Computed values

At the rev-vdW-DF2//r2SCAN+rVV10 level, HfCl4 adsorbed on a full inhibitor layer of 1,2-ethanedithiol (bound by ethanedithiol → C2H4* + 2 S* + H2; 2.0 per nm²), less one molecule per cell, on W(110) (clean surface) (slab cell with a surface area of 1.48 nm²) (remark: not checked against measurements) shows an adsorption energy of the intact molecule, negative when bound of -1.95 eV.
At the optB88-vdW//r2SCAN+rVV10 level, pentakis(dimethylamido)tantalum adsorbed on a full inhibitor layer of bis(dimethylamino)dimethylsilane (bound by SiMe2(NMe2)2 → SiC6H17N2* + ½ H2; 1.9 per nm²), less one molecule per cell, on Ru(0001) (clean surface) (slab cell with a surface area of 1.57 nm²) (remark: not checked against measurements) shows an adsorption energy of the intact molecule, negative when bound of -1.41 eV.
According to r2SCAN+rVV10, HfI4 adsorbed on β-Si3N4(0001) with 6.0 OH and 6.0 NH per nm² (1.50 nm² cell) (remark: not checked against measurements; includes a surface proton's move; the slab has a lower form) has an adsorption energy of the intact molecule, negative when bound of -1.59 eV.
According to HSE06-D3(BJ)//r2SCAN+rVV10, H2 adsorbed on a full inhibitor layer of acetic acid (bound by AcOH + OH* → C2H3O2* + H2O; 5.4 per nm²) on a-Al<sub>2</sub>O<sub>3</sub> with a surface OH coverage of 7.2 per nm² (slab cell with a surface area of 1.11 nm²) (remark: r2SCAN+rVV10 missed its lab check on layers' densities and losses; one patch of a glass that a learned potential made; the reference surface relaxed to a lower form; the slab has a lower form) has an adsorption energy of the intact molecule, negative when bound of -0.10 eV.
At the rev-vdW-DF2//r2SCAN+rVV10 level, (cyclopentadienyl)tris(dimethylamido)hafnium adsorbed on a full inhibitor layer of HCOOH (bound by HCOOH → CHO2* + ½ H2; 6.7 per nm²) on Cu(111) (clean surface) (slab cell with a surface area of 1.48 nm²) (remark: not checked against measurements) shows an adsorption energy of the intact molecule, negative when bound of -0.84 eV.
According to rev-vdW-DF2//r2SCAN+rVV10, bis(ethylbenzene)molybdenum adsorbed on a-SiO<sub>2</sub> with a surface OH coverage of 4.1 per nm² (slab cell with a surface area of 1.45 nm²) (remark: not checked against measurements; one patch of a glass that a learned potential made; the slab has a lower form) has an adsorption energy of the intact molecule, negative when bound of -1.07 eV.
At the optB88-vdW//r2SCAN+rVV10 level, MoOCl4 adsorbed on a full inhibitor layer of bis(dimethylamino)dimethylsilane (bound by SiMe2(NMe2)2 → SiC4H12N* + C2H6N*; 1.1 per nm²) on pristine (100) surface of TiN (slab cell with a surface area of 1.78 nm²) (remark: not checked against measurements) shows an adsorption energy of the intact molecule, negative when bound of -5.00 eV.
At the optB88-vdW//r2SCAN+rVV10 level, AsH3 adsorbed on a-HfO<sub>2</sub> with a surface OH coverage of 6.7 per nm² (slab cell with a surface area of 1.19 nm²) (remark: not checked against measurements; one patch of a glass that a learned potential made) shows an adsorption energy of the intact molecule, negative when bound of -0.54 eV.